First-principles data

Crystal; Space group; Case; Theory; Remark; Result
Ga₄Al₃P₃As₄; R3m, no. 160; neutral native P interstitial (Pᵢ), supercell size: 42 atoms; r²SCAN+rVV10; -; calculated HOMO-LUMO gap 0.000 eV
HfTiCu; I4mm; (110) surface, 8.6 Å film; PET-OMat-S (machine-learned potential); -; specific surface energy 1.79 J m-2
CdZn₂S₃; Imm2, no. 44; neutral missing Zn atom (VZn), relative to the pure elements, supercell of 30 atoms; GGA-PBEsol; -; ΔEf 4.17 eV
Ba2PI; R-3m; (11-20) surface, 9.4 Å film; HSE12+SOC; -; calculated lowest direct bandgap 2.100 eV
Fe₆Pt₂PdNi; P4mm, no. 99; -; SOGGA; doubtful: it includes the strain energy of another functional's geometry; ΔEf -0.05 eV/atom
Pd₅AuAs; P4/mmm, no. 123; substitutional In impurity at the Pd site (InPd) (11-fold site), 1 out of 20; HSE06 hybrid DFT; -; energy of substitution -0.26 eV
ScMoO₄F; C2/m, no. 12; -; r2SCAN meta-GGA; -; average volume per atom 16.6 Å^3/atom
ordered CaPd₂P₀.₅As₁.₅; P-4m2, no. 115; neutral native Ca interstitial (Caᵢ), supercell size: 40 atoms; r2SCAN meta-GGA; -; maximum atomic displacement in the host lattice 2.414 angstrom
CaMnReO₈; Cm, no. 8; -; r²SCAN+rVV10; -; formation energy referenced to the P-3m1 phases of CaMn₂O₈ and CaRe₂O₈ -2.360 meV atom⁻¹
(001)-oriented scheelite GdNbO₄ surface; -; thickness t = 8.3 Å; HSE06 hybrid DFT; -; ionisation energy 8.19 eV
Ti2Ir3Sn2; R3m; (11-20) surface, 8.8 Å film; HSE06 hybrid DFT; doubtful: it includes the strain energy of another functional's geometry; specific surface energy 1.43 J m-2
(110)-oriented NbMoCr₂C₂ surface; P4mm, no. 99; thickness t = 8.6 Å; TM; -; calculated band gap Eg 0.00 eV
WMoRh2; Pmm2; neutral Mo vacancy, 32-atom cell, from the pure elements; r²SCAN+SOC; doubtful: it includes the strain energy of another functional's geometry; ΔEf 2.69 eV
(11-20)-oriented PbSnO₃ surface; R-3, no. 148; thickness t = 8.2 Å; DFT-LDA; doubtful: it includes the strain energy of another functional's geometry; specific surface energy 0.81 J m-2
MgPtNiAl; F-43m, no. 216; -; DFT-LDA; -; "DOS within ~0.2 eV of EF 0.476 states/eV per atom; mean Fermi speed 6.743 10⁵ m/s"
(101)-oriented IrCoGe₄ surface; P4/mmm, no. 123; thickness t = 13.3 Å; r2SCAN meta-GGA; -; DOS within ~0.2 eV of EF 0.441 states/eV per atom